{"compound": "Si–H bond oxidation by peracetic acid (PAA) in water for the SiH₂(GeH₃)-H cluster model of SiGe", "system": "stepwise oxidative pathway, 1 M etchant, 3 added explicit waters", "method": "ωB97M-V/C-PCM//B3LYP-D4", "remark": "this method missed its lab check; in ωB97M-V/SMD it lies below a neighboring minimum, so is no barrier from that side", "Gibbs activation energy ΔG‡ of TS1 measured from the separate reactants (2 H transfers with formation of the Si-O bond, 25 °C) [kJ mol⁻¹]": 89.6}
{"compound": "wet-etch step in which aqueous OH⁻ breaks the Ge-Sn bond of the GeSn cluster model GeF₃-SnH₃", "system": "3 additional explicit water molecules, 1 M etchant, associative mechanism", "method": "ωB97M-V/C-PCM//B3LYP-D4", "remark": "this method missed its lab check; no saddle was found, so a constrained structure stands in for it", "G_rel of the Ge–O bond-forming, H-transfer transition state TS1 (25 °C, zero at separated reactants) [kJ mol⁻¹]": 46.6}
{"compound": "aqueous-phase Hf–O bond scission in the HfO₂ cluster model Hf(OH)₃-OHf(OH)₃ by HO₂⁻ without O–O cleavage in the anion", "system": "3 additional explicit water molecules, 1 M etchant, pathway in which the metal first binds the incoming group", "method": "PBE0-D3(BJ)/SMD//B3LYP-D4", "remark": "this method missed its lab check; in ωB97M-V/SMD it lies below a neighboring minimum, so is no barrier from that side; includes the metal's uptake of water; the metal may hold too few waters; forms with a further bridge, which can be much lower, were left out", "Gibbs energy of activation Δ‡G for TS1 measured from the isolated reactants (formation of the Hf-O bond, 25 °C) [kJ mol⁻¹]": -88.9, "G_rel of the 2nd TS (H transfer, 25 °C, reference: reactants at infinite separation) [kJ mol⁻¹]": -120.2}
{"compound": "the aqueous oxidation of the Si-Si bond of SiH(OH)2-SiH3 (a cluster model of silicon) by peracetic acid", "system": "3 further explicit waters, etchant at 1 mol/L, multistep oxidation", "method": "ωB97M-V/C-PCM//B3LYP-D4", "remark": "this method missed its lab check; in ωB97M-V/SMD it lies below a neighboring minimum, so is no barrier from that side", "G_rel of the Si–O bond-forming, H-transfer transition state TS1 (25 °C, zero at separated reactants) [kJ mol⁻¹]": 67.4}
{"compound": "aqueous-phase scission of the silicon–oxygen bond in Si(OH)₃-OSi(OH)₃ (a molecular model for SiO₂) by H₃PO₄", "system": "3 additional explicit water molecules, 1 M etchant, associative mechanism", "method": "r2SCAN-D4/SMD//B3LYP-D4", "remark": "this method missed its lab check; in ωB97M-V/SMD it lies below a neighboring minimum, so is no barrier from that side", "Gibbs energy of activation Δ‡G for TS1 measured from the isolated reactants (formation of the Si-O bond, 25 °C) [kJ mol⁻¹]": 48.6, "G_rel of the 2nd TS (H transfer, 25 °C, reference: reactants at infinite separation) [kJ mol⁻¹]": 56.3, "free energy of the third transition state (Si-O bond breaking) with respect to the isolated reactants at 25 °C [kJ mol⁻¹]": 66.9}
{"compound": "Si-H bond oxidation by H₂O₂ in aqueous solution (Si cluster model Si(SiH₃)(OH)₂-H)", "system": "stepwise oxidative pathway, 1 M etchant, 3 added explicit waters", "method": "ωB97M-V/C-PCM//B3LYP-D4", "remark": "this method missed its lab check; in ωB97M-V/SMD it lies below a neighboring minimum, so is no barrier from that side", "G_rel of the Si–O bond-forming, H-transfer transition state TS1 (25 °C, zero at separated reactants) [kJ mol⁻¹]": 68.9}
{"compound": "Si-Si oxidation step for SiGe in aqueous H₂O₂ (cluster model: Si(GeH₃)₂(OH)-SiH₃)", "system": "stepwise oxidative pathway, 1 M etchant, 3 added explicit waters", "method": "r2SCAN-D4/SMD//B3LYP-D4", "remark": "this method missed its lab check; in ωB97M-V/SMD it lies below a neighboring minimum, so is no barrier from that side", "G_rel of the Si–O bond-forming, H-transfer transition state TS1 (25 °C, zero at separated reactants) [kJ mol⁻¹]": 57.3}
{"compound": "Si–F bond scission by OH⁻(aq) in the Si(SiH₃)₃–F cluster representing a halogen-etched Si surface", "system": "1 further explicit water, etchant at 1 mol/L, associative path", "method": "PBE0-D3(BJ)/SMD//B3LYP-D4", "remark": "this method missed its lab check; no saddle was found, so a constrained structure stands in for it; with so few waters the separated reactants lie too high, so the etchant seems too reactive", "G_rel of the Si–O bond-forming, H-transfer transition state TS1 (25 °C, zero at separated reactants) [kJ mol⁻¹]": 33.1}
{"compound": "the aqueous cleavage of the Ge-H bond of Ge(GeH3)2F-H (a cluster model of germanium) by HF", "system": "3 further explicit waters, etchant at 1 mol/L, associative path", "method": "r2SCAN-D4/SMD//B3LYP-D4", "remark": "this method missed its lab check; in ωB97M-V/SMD it lies below a neighboring minimum, so is no barrier from that side", "Gibbs activation energy ΔG‡ of TS1 measured from the separate reactants (2 H transfers with formation of the Ge-F bond, 25 °C) [kJ mol⁻¹]": 33.4}
{"compound": "B-N bond-breaking step in wet etching of SiBN (modeled by the B(OH)₂-NHSiH₃ cluster) by liquid water", "system": "+3 explicit H2O, pure H2O, associative", "method": "DLPNO-CCSD(T)/CBS//B3LYP-D4 plus ωB97M-V/SMD solvation", "remark": "this method missed its lab check; in ωB97M-V/SMD it lies below a neighboring minimum, so is no barrier from that side", "Gibbs energy of activation Δ‡G for TS1 measured from the isolated reactants (formation of the B-O bond, 25 °C) [kJ mol⁻¹]": 71.7}
{"compound": "reaction of H₂O₂ with Ge(OH)₃–OGe(OH)₃ (model compound for GeO₂) in water that cleaves the Ge–O linkage but not the reagent's O–O bond", "system": "3 additional explicit water molecules, 1 M etchant, associative mechanism", "method": "LC-ωPBE-D3(BJ)/SMD//B3LYP-D4", "remark": "this method missed its lab check; in ωB97M-V/SMD it lies below a neighboring minimum, so is no barrier from that side", "G_rel of the Ge–O bond-forming, H-transfer transition state TS1 (25 °C, zero at separated reactants) [kJ mol⁻¹]": 46.0, "G_rel of the 2nd TS (H transfer, 25 °C, reference: reactants at infinite separation) [kJ mol⁻¹]": 50.2}
{"compound": "the aqueous cleavage of the Si-C bond of SiF3-CH3 (a cluster model of a low-k organosilicate) by HF2⁻", "system": "6 further explicit waters, etchant at 1 mol/L, associative path", "method": "LC-ωPBE-D3(BJ)/SMD//B3LYP-D4", "remark": "this method missed its lab check; no saddle was found, so a constrained structure stands in for it", "G_rel of the Si–F bond-forming, H-transfer transition state TS1 (25 °C, zero at separated reactants) [kJ mol⁻¹]": 41.5}
{"compound": "the aqueous oxidation of the Si-As bond of Si(OH)3-AsH2 (a cluster model of arsenic-doped silicon) by H2O2", "system": "3 further explicit waters, etchant at 1 mol/L, multistep oxidation", "method": "LC-ωPBE-D3(BJ)/SMD//B3LYP-D4", "remark": "this method missed its lab check; in ωB97M-V/SMD it lies below a neighboring minimum, so is no barrier from that side", "G_rel of the Si–O bond-forming, H-transfer transition state TS1 (25 °C, zero at separated reactants) [kJ mol⁻¹]": 71.5, "G_rel of the 2nd TS (H transfer, 25 °C, reference: reactants at infinite separation) [kJ mol⁻¹]": 69.0}
{"compound": "Si-Si bond-breaking attack of OH⁻(aq) on the SiH(SiH₃)F-SiH₃ cluster model of silicon", "system": "3 additional explicit water molecules, 1 M etchant, associative mechanism", "method": "LC-ωPBE-D3(BJ)/SMD//B3LYP-D4", "remark": "this method missed its lab check; in ωB97M-V/SMD it lies below a neighboring minimum, so is no barrier from that side", "Gibbs activation energy ΔG‡ of TS1 measured from the separate reactants (2 H transfers with formation of the Si-O bond, 25 °C) [kJ mol⁻¹]": 32.8, "ΔG(TS3, H transfer) vs. separated reactants at 25 °C [kJ mol⁻¹]": 8.4}
{"compound": "Ge–O scission by HF₂⁻(aq) in the GeF₃-OSiH₃ cluster representing the oxide of SiGe", "system": "3 additional explicit water molecules, 1 M etchant, associative mechanism", "method": "r2SCAN-D4/SMD//B3LYP-D4", "remark": "this method missed its lab check; no saddle was found, so a constrained structure stands in for it; in ωB97M-V/SMD it lies below a neighboring minimum, so is no barrier from that side", "Gibbs energy of activation Δ‡G for TS1 measured from the isolated reactants (formation of the Ge-F bond, 25 °C) [kJ mol⁻¹]": 24.3}
{"compound": "the aqueous cleavage of the Si-N bond of Si(NH2)2F-NHSiH3 (a cluster model of silicon nitride) by HF with acetic acid", "system": "3 further explicit waters, etchant at 1 mol/L, its parts already together, associative path", "method": "PBE0-D3(BJ)/SMD//B3LYP-D4", "remark": "this method missed its lab check; in ωB97M-V/SMD it lies below a neighboring minimum, so is no barrier from that side", "Gibbs energy of activation Δ‡G for TS1 measured from the isolated reactants (formation of the Si-F bond, 25 °C) [kJ mol⁻¹]": 9.3, "G_rel of the 2nd TS (H transfer, 25 °C, reference: reactants at infinite separation) [kJ mol⁻¹]": -55.7, "free energy of the H-transfer transition state TS4 relative to the isolated reactants at 25 °C [kJ mol⁻¹]": -79.8}
{"compound": "Ge–Ge bond-breaking reaction of F⁻ with Ge(GeH₃)(SiH₃)(OH)-GeH₃, a cluster model for SiGe, in water", "system": "1 M etchant, +3 explicit H2O, direct reaction, no adduct formed", "method": "PBE0-D3(BJ)/SMD//B3LYP-D4", "remark": "this method missed its lab check; the vibrations don't confirm a saddle", "free energy of activation for step 1 (Ge-Ge bond rupture with Ge-F bond formation) relative to the separate reactants at 25 °C [kJ mol⁻¹]": 127.2}
{"compound": "the aqueous cleavage of the Ge-Ge bond of GeH(GeH3)2-GeH3 (a cluster model of germanium) by water", "system": "3 further explicit waters, in pure water, direct path with no adduct", "method": "PBE0-D3(BJ)/SMD//B3LYP-D4", "remark": "this method missed its lab check; no saddle was found, so a constrained structure stands in for it", "G_rel of TS1 (Ge-O formation, Ge-Ge scission, H transfer, T = 25 °C, isolated reactants as zero) [kJ mol⁻¹]": 179.8}
{"compound": "Si-H bond oxidation by H₂O₂ in aqueous solution (Si cluster model SiH(SiH₃)₂-H)", "system": "stepwise oxidative pathway, 1 M etchant, 3 added explicit waters", "method": "ωB97M-V/C-PCM//B3LYP-D4", "remark": "this method missed its lab check; in ωB97M-V/SMD it lies below a neighboring minimum, so is no barrier from that side", "Gibbs activation energy ΔG‡ of TS1 measured from the separate reactants (2 H transfers with formation of the Si-O bond, 25 °C) [kJ mol⁻¹]": 116.8}
{"compound": "aqueous cleavage of the Si-N bond of Si(OH)3-NHSiH3 (a cluster model of silicon nitride) by H2O2 (keeping its O-O bond)", "system": "3 additional explicit water molecules, 1 M etchant, associative mechanism", "method": "ωB97M-V/SMD//B3LYP-D4", "remark": "this method missed its lab check; in ωB97M-V/SMD it lies below a neighboring minimum, so is no barrier from that side", "G_rel of the Si–O bond-forming, H-transfer transition state TS1 (25 °C, zero at separated reactants) [kJ mol⁻¹]": 84.8, "G_rel of the 2nd TS (H transfer, 25 °C, reference: reactants at infinite separation) [kJ mol⁻¹]": 83.1}
{"compound": "the aqueous oxidation of the Si-Sb bond of SiH2(OH)-SbH2 (a cluster model of antimony-doped silicon) by H2O2", "system": "3 further explicit waters, etchant at 1 mol/L, multistep oxidation", "method": "ωB97M-V/SMD//B3LYP-D4", "remark": "this method missed its lab check; in ωB97M-V/SMD it lies below a neighboring minimum, so is no barrier from that side", "G_rel of the Si–O bond-forming, H-transfer transition state TS1 (25 °C, zero at separated reactants) [kJ mol⁻¹]": 75.8}
{"compound": "Ge–H oxidation in Ge(SiH₃)F₂–H (SiGe model cluster) by HO₂⁻(aq)", "system": "stepwise oxidative pathway, 1 M etchant, 3 added explicit waters", "method": "r2SCAN-D4/SMD//B3LYP-D4", "remark": "this method missed its lab check; no saddle was found, so a constrained structure stands in for it", "Gibbs energy of activation Δ‡G for TS1 measured from the isolated reactants (formation of the Ge-O bond, 25 °C) [kJ mol⁻¹]": 11.9}
{"compound": "reaction of the OH⁻ ion with GeH(SiH₃)F-H (a cluster model of SiGe) in water that breaks the Ge-H bond", "system": "3 additional explicit water molecules, 1 M etchant, associative mechanism", "method": "DLPNO-CCSD(T)/CBS//B3LYP-D4 plus ωB97M-V/SMD solvation", "remark": "this method missed its lab check; no saddle was found, so a constrained structure stands in for it", "Gibbs energy of activation Δ‡G for TS1 measured from the isolated reactants (formation of the Ge-O bond, 25 °C) [kJ mol⁻¹]": 41.9}
{"compound": "Si-N bond-breaking step in wet etching of SiCN (modeled by the Si(OH)₃-NHCH₃ cluster) by liquid water", "system": "+3 explicit H2O, pure H2O, associative", "method": "LC-ωPBE-D3(BJ)/SMD//B3LYP-D4", "remark": "this method missed its lab check; in ωB97M-V/SMD it lies below a neighboring minimum, so is no barrier from that side", "G_rel of the Si–O bond-forming, H-transfer transition state TS1 (25 °C, zero at separated reactants) [kJ mol⁻¹]": 48.3, "Gibbs free energy of TS2 (2 H transfers) relative to the separated reactants at 25 °C [kJ mol⁻¹]": 41.4}